Q: What does DFT (r2SCAN) give for Ca3Ni7B2 (space group R-3m, no. 166)?
A: The calculated band-gap energy is 0.00 eV.

Task: estimate the DFT (r2SCAN) result for YZnAlC2 (space group P3m1).
Answer: calculated band-gap energy 0.53 eV

Task: estimate the vdW-DF3-opt2 result for Cs2AgBr4 (space group I4/mmm, no. 139).
Answer: calculated band-gap energy 0.00 eV

Q: What does r2SCAN+D4 give for AlSO2Cl3 (space group P-1, no. 2)?
A: The calculated band-gap energy is 4.40 eV.